{"compound": "K3SbO4", "space_group": "P-43n, no. 218", "system": "-4.5% biaxial strain in the (001) plane, other dimensions held", "method": "r²SCAN", "remark": "doubtful: two programs disagree under PBEsol", "energy relative to the unstrained cell [meV/atom]": 27.43}
{"compound": "VTeS", "space_group": "P2/m, no. 10", "system": "spins alternating (001) planes", "method": "r²SCAN", "remark": "doubtful: it includes the strain energy of another functional's geometry", "energy relative to the ferromagnetic start [meV per V atom]": 0.28}
{"compound": "ZrPt4S7Se3", "space_group": "P3m1, no. 156", "system": "+0.8% biaxial strain in the (0001) plane", "method": "r²SCAN+rVV10", "lattice constant a [Å]": 3.649, "lattice constant c [Å]": 26.22, "density [g/cm³]": 7.321, "mean distance to the nearest neighbour [Å]": 2.462, "shortest distance from S to its first shell of neighbours [Å]": 2.410, "longest distance from S to its first shell of neighbours [Å]": 2.555}
{"compound": "Ti2SnPtSe8", "space_group": "P2/m, no. 10", "method": "r²SCAN+D3(BJ)", "lattice constant a [Å]": 6.376, "lattice constant b [Å]": 3.667, "lattice constant c [Å]": 11.82, "density [g/cm³]": 6.256, "mean distance to the nearest neighbour [Å]": 2.563, "β of the conventional cell [°]": 90.90}
{"compound": "L12 ZrIr3", "space_group": "Pm-3m, no. 221", "system": "at 2 GPa", "method": "PET-OMAD-S (machine-learned potential)", "longitudinal speed of sound in a polycrystal [km/s]": 5.102, "transverse speed of sound in a polycrystal [km/s]": 2.895, "elastic Debye temperature [K]": 387.9}
{"compound": "NbMoSnC", "space_group": "P-3m1, no. 164", "method": "HSE06", "calculated band gap [eV]": 0.00}
{"compound": "Hf3NbO8", "space_group": "Cmmm, no. 65", "system": "+1% uniaxial strain along [001]", "method": "r²SCAN", "volume [Å³ per atom]": 10.7}
{"compound": "CsHSe", "space_group": "P21/m, no. 11", "method": "HSE06", "volume [Å³ per atom]": 35.2}
{"compound": "Na2MnSnTe4", "space_group": "P-4", "method": "r²SCAN", "remark": "doubtful: it relaxed to a cell whose proportions differ from the given one's by over 8%", "onset of strong absorption (10 per μm) [eV]": 1.812, "reflectance at 589 nm [%]": 24.10, "refractive index at 589 nm": 2.804, "extinction coefficient at 589 nm": 0.554, "refractive index at 193 nm": 1.632, "extinction coefficient at 193 nm": 1.906}
{"compound": "AgCdPS4", "space_group": "I-4, no. 82", "method": "GGA-PBEsol", "volume [Å³ per atom]": 23.4}
{"compound": "LiNaPb2Cl6", "space_group": "R3", "system": "R3 order with 38% unlike pairs", "method": "r²SCAN", "volume [Å³ per atom]": 26.8}
{"compound": "CsUO3Br", "space_group": "P21/m, no. 11", "system": "+3% uniaxial strain along [010]", "method": "HSE06", "calculated band gap [eV]": 3.50}
{"compound": "Ca2BiPO6", "space_group": "Cmc21", "method": "HSE06", "volume [Å³ per atom]": 14.3}
{"compound": "EuNi4Sb2", "space_group": "P42/mnm", "method": "HSE06", "net moment [μB per atom]": 1.37}
{"compound": "Ru3Co4Sn2", "space_group": "P-3m1, no. 164", "system": "on the lattice of Fe3Co4Sn2", "method": "GGA-PBEsol", "net moment [μB per atom]": 0.26}
{"compound": "ZrCr2AlC2", "space_group": "P63/mmc", "system": "on the lattice of TiCr2AlC2", "method": "GGA-PBEsol", "calculated band gap [eV]": 0.00}
{"compound": "PbZn3Te4", "space_group": "I-42m, no. 121", "method": "GGA-PBEsol", "lowest optical phonon at the zone centre (negative if imaginary) [cm⁻¹]": 28.32}
{"compound": "BaIrPtO6", "space_group": "P312, no. 149", "system": "-0.5% biaxial strain in the (0001) plane", "method": "GGA-PBEsol", "net moment [μB per atom]": 0.17}
{"compound": "FeNi9Cu2", "space_group": "P4/mmm, no. 123", "system": "+2.4% uniaxial strain along [001]", "method": "r²SCAN", "lattice constant a [Å]": 3.480, "lattice constant c [Å]": 10.73, "density [g/cm³]": 9.090, "mean distance to the nearest neighbour [Å]": 2.461, "shortest distance from Fe to its first shell of neighbours [Å]": 2.461, "longest distance from Fe to its first shell of neighbours [Å]": 2.487}
{"compound": "stannite Ag2ZnSiSe4", "system": "-0.5% biaxial strain in the (001) plane", "method": "r²SCAN", "volume [Å³ per atom]": 24.0}
{"compound": "PtCu3", "space_group": "Pmm2", "method": "r²SCAN", "mean distance to the nearest neighbour [Å]": 2.562, "lattice constant a [Å]": 2.761, "lattice constant b [Å]": 4.220, "lattice constant c [Å]": 4.345, "mean distance from the Pt site to its 12 nearest neighbours [Å]": 2.623}
{"compound": "CuCr5Se8", "space_group": "F-43m, no. 216", "system": "-1.2% biaxial strain in the (001) plane", "method": "GGA-PBEsol", "net moment [μB per atom]": 1.07}
{"compound": "BaHgSb2", "space_group": "P4/nmm, no. 129", "method": "GGA-PBEsol", "volume [Å³ per atom]": 30.4}
{"compound": "MgZn4O5", "space_group": "Immm, no. 71", "method": "r²SCAN", "lattice constant a [Å]": 3.016, "lattice constant b [Å]": 4.261, "lattice constant c [Å]": 15.07, "density [g/cm³]": 6.276, "mean distance to the nearest neighbour [Å]": 2.122}